Computed values

DFT-r2SCAN gives Zr₃Co₄Ga₂ (C2/m, #12) a d(log moment)/d(log volume) of 4.66 and a bulk modulus of elasticity of 124 GPa.
r²SCAN + SOC gives C₂₂H₁₄O (P1̄, #2) a spin splitting ΔE_VB of 0.00 meV, a valence-band spin-splitting coefficient α of 0.00 eV Å, a SOC-induced conduction-band spin splitting of 0.00 meV and a conduction-band spin-splitting constant α of 0.00 eV Å.
DFT-r2SCAN gives RbEuIrH₆ (F4̄3m, #216) a VBM offset between the two spin channels of 2.69 eV and a conduction band edge splitting ΔE_c between spin channels of 0.17 eV.
DFT-r2SCAN gives Ca₄DyO(BO₃)₃ (Cm, #8) (remark: 4f levels left out) a band-gap shift per unit pressure of 52.9 meV/GPa, a theoretical ∂E_g/∂(ln V) of -5.84 eV, a theoretical slope of the minimum direct gap vs. ln(V/V_0) of -5.84 eV and a bulk modulus of elasticity of 110 GPa.
DFT-r2SCAN gives Na2LaYO4 (P2/m) a b-axis electron effective mass of 0.59 m0, an electron effective mass at 10° from the c axis of 0.75 m0 and an electron effective mass m* along a direction tilted 10° from the reciprocal axis a* of 0.93 m0.
DFT-r2SCAN gives RhIr (I4₁/amd, #141) an interband part of Im ε(ω) at a photon energy of 3 eV of 16 and an interband part of Im ε(ω) at a photon energy of 5 eV of 4.0.
r²SCAN+U predicts that CuCoO₂ delafossite has a V_zz(Cu) of -7.90 ×10²¹ V/m², a η of the EFG at Cu of 0.00, a size of the Cu NMR quadrupolar coupling C_Q of 42.0 MHz, a highest-frequency Cu NQR line of 21.0 MHz, a V_zz(Co) of 0.30 ×10²¹ V/m² and a η of the EFG at Co of 0.00.
DFT-r2SCAN gives Fe₂PtGa (F4̄3m, #216) a net magnetization of 1.39 μ_B/atom.